First-principles data

## Cr5B3 (I4/mcm), at 12 GPa
r2SCAN results
near-Fermi-level density of states (DOS, window half-width ≈ 0.4 eV): 0.710 states/eV per atom

## Rb2GeBr3Cl2I (Cm), 60% unlike-species pairs, Cm ordering
PBEsol results
unit cell dimension a: 10.23 Å
unit-cell edge length b: 10.83 Å
lattice parameter c: 7.255 Å
ρ_calc: 3.941 g cm⁻³
average nearest-neighbor distance: 2.674 Å

## C6H2Cl2O4 (P21/c), +1% biaxial strain in the (001) plane
r2SCAN results
electron effective mass: 3.73 m₀

## C8H8Br4 (P21/c), +0.75% biaxial strain in the (001) plane
rVV10 results
directionally averaged hole effective mass (harmonic mean): 1.475 m₀
strain energy: 0.122 meV per atom
average in-plane stress (tensile positive): 0.202 GPa

## Na2TlNbO4 (I-42m)
HSE06 results
heat of formation: -2.06 eV/atom

## NiSeO3 (nickel selenite) (Pnma), -4.5% isotropic strain within the (001) plane
r2SCAN+rVV10 results
remark: not the ground state
directionally averaged hole effective mass (harmonic mean): 1.768 m₀
highest spin magnetic moment among all atomic sites: 1.694 Bohr magnetons
measured: unstrained NiSeO3 (perovskite, Pnma): ordered moment = 2.11 μB (for Ni, 2.3 K, neutron powder diffraction)

## ScHfIrCo (F-43m)
r2SCAN results
remark: doubtful: it includes the strain energy of another functional's geometry
heat of formation: -0.80 eV/atom

## SmMn2Sn2 (I4/mmm)
PBEsol+U results
total magnetic moment per atom: 1.10 μ_B/atom